Computed values

DFT-r2SCAN predicts that Ga3NiSr (I4mm, no. 107) has a density of states within about 0.4 eV of the Fermi level of 0.479 states/eV per atom.